Calculated properties

We ran PW91 on BaSrZrMnO6 (space group No. 47) (remark: not the ground state; doubtful: it includes the strain energy of another functional's geometry) and found that its excess enthalpy over a mechanical mixture of P4/mmm Sr2ZrMnO6 and P4/mmm Ba2ZrMnO6 is 3.098 meV/atom.